First-principles data

| crystal | case | method | avg. polar displacement of anions vs. ideal fluorite lattice sites [Å] |
|---|---|---|---|
| polar Pca2₁ phase of Hf0.5Zr0.5O2 with 3.12 cat.% Sr and compensating vacancies on 1.56% of O sites | (111) film, ε_xx = ε_yy = +2%, single SQS cell (Zr16Hf15SrO63) | r²SCAN+rVV10 | 0.259 |